AlCuPtY₃Mg₃ in P3, #143, neutral V_Y, 27-site supercell, all Δμ = 0 relative to the elemental phases
functional: GGA-PBEsol
formation energy: 2.91 eV

InIr₄La₂As₃ in P4̄m2, #115, neutral Asᵢ, 30-site supercell, all Δμ = 0 relative to the elemental phases
functional: optPBE-vdW
remark: doubtful: it includes the strain energy of another functional's geometry
formation energy: 1.98 eV

Cu₃Co₂Zr₃ in P31m, #157, neutral Cᵢ, 24-site supercell, all Δμ = 0 relative to the elemental phases
functional: r²SCAN+rVV10
remark: doubtful: it includes the strain energy of another functional's geometry
formation energy: 0.17 eV

SrLaAuIn in F-43m, neutral La-on-In antisite, 32-atom cell, from the pure elements
functional: HSE
remark: doubtful: it includes the strain energy of another functional's geometry
formation energy: 2.24 eV

Ge2Si7C in R3m, neutral Si vacancy (site 1 of 7), 30-atom cell, from the pure elements
functional: HSE
remark: doubtful: it includes the strain energy of another functional's geometry
formation energy: 2.66 eV

HfPt9Sn2 in P4/mmm, neutral Pt vacancy (site 2 of 4), 24-atom cell, from the pure elements
functional: HSE
remark: doubtful: it includes the strain energy of another functional's geometry
formation energy: 0.94 eV

AlCoTi in I4mm, #107, neutral V_Co, 27-site supercell, all Δμ = 0 relative to the elemental phases
functional: r²SCAN+rVV10
formation energy: 1.27 eV

RuNb₂ in I4/mmm, #139, neutral Nᵢ, ruthenium-rich, 27 atoms/cell
functional: PET-MAD-S 1.6 (machine-learned potential)
formation energy: -1.69 eV

NaYO2 in C2/c, neutral Na-on-Y antisite (site 2 of 2), 32-atom cell, from the pure elements
functional: HSE
remark: doubtful: it includes the strain energy of another functional's geometry
formation energy: 10.20 eV

Ga₆Ni₅ in C2/m, #12, neutral V_Ni (site 2 of 3), nickel-rich, 33 atoms/cell
functional: r²SCAN
formation energy: 0.61 eV

In₃Mg₅Sr₂ in P4̄m2, #115, neutral In_Mg (site 4 of 4), 30-site supercell, all Δμ = 0 relative to the elemental phases
functional: r²SCAN
formation energy: -0.93 eV

Ga₄Pt₂RhBa in R3̄m, #166, neutral V_Rh, 32-site supercell, all Δμ = 0 relative to the elemental phases
functional: PET-OMAD-S (machine-learned potential)
formation energy: 0.74 eV